Simulation summary

According to HSE06 ΔSCF on r2SCAN geometries, Nb on Hf's site next to interstitial F in monoclinic HfO2 (P21/c) (charge 0, atom: F with 3 Hf at 2.14 to 2.46 Å and 6 O at 2.26 to 2.57 Å, part of the defect) (remark: such values missed their lab check, which had only other elements) has a F 1s core-level binding energy shift relative to substitutional F on the O site in charge state +1 of -2.07 eV.